Calculated properties

Q: What does DFT-r2SCAN give for the (101̄3) facet of tantalum vanadium silicide Ta₂V₃Si (P6₃/mmc, hexagonal)?
A: The surface formation energy is 2.87 J/m2.

Q: What does phonons alone in r2SCAN, at 300 K give for ScZnIn intermetallic (P6̄2m, hexagonal) (spin-orbit: if heavy)?
A: The electron-phonon resistivity ρe-ph at T = 300 K is 46.50 μΩ cm and the conduction-electron mean free path at 300 K calculated with r2SCAN plus any correction for spin-orbit interaction is 3.6 nm.

Q: What does r2SCAN+rVV10 give for Cu₂Ga₂Te₃Se (C2, monoclinic)?
A: The average volume per atom is 25.6 Å³ per atom.

Q: What does DFT-r2SCAN give for the sodium copper zirconium sulfide NaCuZrS₃ (Cmcm, orthorhombic)?
A: The formation energy from the elements is -1.41 eV/atom.

Q: What does Boltzmann transport at a constant relaxation time (r2SCAN's bands fitted to HSE06's, with spin-orbit coupling) give for FeSi2 (Cmce) (temperature: 600, bands: hse06, doping: 19)?
A: The CRTA Seebeck coefficient α at 600 K for 10¹⁹ cm⁻³ electron doping is -648 μV K⁻¹, the electron inertial (conductivity) effective mass at 600 K for n = 10¹⁹ cm⁻³ is 5.74 m_e, the n-type complexity factor Nv*K* at 600 K and n = 10¹⁹ cm⁻³ is 1.5, the power factor S²σ at optimal electron doping at 600 K for a relaxation time of 10 fs is 30.3 μW/(cm K²), the peak thermoelectric power factor (PF) for electrons along the most favorable axis at 600 K with a constant relaxation time of 10 fs is 36.8 μW/(cm K²) and the best-to-worst-axis S²σ ratio at 600 K, at the electron concentration that maximises the best-axis S²σ is 1.5.

Q: What does DFT-r2SCAN give for LaGaTe2 (R-3m)?
A: The average volume per atom is 34.8 Å³ per atom.

Task: estimate the DFT-r2SCAN result for Zr2Pd3Cd (P4/mmm).
Answer: bulk elastic modulus 126 GPa

Task: estimate the DFT-r2SCAN result for NaGe2N3 (Cmc21).
Answer: formation energy from the elements -0.34 eV/atom

Task: estimate the r2SCAN+U result for the (310) surface of GaMoO3 (C2/c).
Answer: surface formation energy 1.28 J/m2

Q: What does r2SCAN+rVV10 give for the (110) surface of In2SnTe (I-42d)?
A: The ionization energy is 4.66 eV.

Task: estimate the DFT-r2SCAN result for the strontium copper silicide SrCu₄Si₂ (Cmmm, orthorhombic).
Answer: total magnetic moment per atom 0.00 μB per atom

Q: What does HSE06, on the structure from r2SCANh, of the electrons alone, at long wavelengths give for the gallium aluminum antimonide GaAl₂Sb₃ (Cc, monoclinic)?
A: The n (HSE06) is 3.319 and the birefringence at the HSE06 level is 0.004.